Calculated properties

| compound | method | remark | thermodynamic threshold (T = 0 K) [eV] |
|---|---|---|---|
| gas-phase dissociative ionization e⁻ + TaF4(NHMe) → TaF3(NHMe)⁺ + F + 2 e⁻ | r2SCAN-D4//ωB97X-D3(BJ) | not checked against measurements | 12.74 |